Calculated properties

Calculations on TaCoNi₂Si₅ (Imm2) with SOGGA11 yield a density of states within about 0.2 eV of the Fermi energy of 0.350 states/eV per atom.
Calculations on HfTi2Ga4 (Immm) with HSE06 yield a density of states within about 0.2 eV of the Fermi energy of 0.354 states/eV per atom.
With SCAN+rVV10, we obtain for VMoSi₃C₅ (P3m1) (constrained to the TaMoSi₃C₅ lattice) a density of states within about 0.2 eV of the Fermi energy of 0.291 states/eV per atom.
Calculations on LiMgLa₂Ir₂Si₄ (C222) with r²SCAN+rVV10 yield a density of states within about 0.2 eV of the Fermi energy of 0.561 states/eV per atom.
Calculations on Zr₃TiHf₂Ge₄ (Amm2) with PBEsol yield a density of states within about 0.2 eV of the Fermi energy of 0.779 states/eV per atom.
Calculations on NbMo₂S₄Se₂ (P3m1) with BEEF-vdW yield a density of states within about 0.2 eV of the Fermi energy of 0.335 states/eV per atom.
With HSE06, we obtain for Ni₂CuSn (Ama2) (at 4 gigapascals) a density of states within about 0.2 eV of the Fermi energy of 0.363 states/eV per atom.
Calculations on Ni₂CuIn (P4/mmm) with TPSS yield a density of states within about 0.2 eV of the Fermi energy of 0.342 states/eV per atom.
Calculations on V₂Se (P4/nmm) with HSEsol yield a density of states within about 0.2 eV of the Fermi energy of 0.470 states/eV per atom.
Calculations on In₃GaAs₃P (P4/mmm) ((001)-plane biaxial strain: +2.4%) with PBEsol+D3(BJ) yield a density of states within about 0.2 eV of the Fermi energy of 0.587 states/eV per atom.
With r²SCAN, we obtain for Ba₂SnAl (R3m) (remark: doubtful) a density of states within about 0.2 eV of the Fermi energy of 0.692 states/eV per atom and a ⟨vF⟩ of 3.517 10⁵ m/s.
With LDA, we obtain for ZrTaNi₂Ge₄ (P4mm) a density of states within about 0.2 eV of the Fermi energy of 0.764 states/eV per atom.
Calculations on WPt₅Pd₂ (Fmmm) with LDA yield a density of states within about 0.2 eV of the Fermi energy of 0.873 states/eV per atom.
Calculations on RhPd₈ (I4/mmm) ((001)-plane biaxial strain: +2.25%) with r²SCAN yield a density of states within about 0.2 eV of the Fermi energy of 2.081 states/eV per atom, an E_strained − E_unstrained of 5.801 meV per atom and an avg. in-plane stress (+ = tension) of 2.686 GPa.
With LDA, we obtain for NbPtCu₄ (F-43m) ((001) plane strained biaxially by +3.6%, remaining dimensions unchanged) a density of states within about 0.2 eV of the Fermi energy of 0.615 states/eV per atom.
With r²SCAN, we obtain for Sc₃Pt₂In (P4/mmm) a density of states within about 0.2 eV of the Fermi energy of 0.569 states/eV per atom.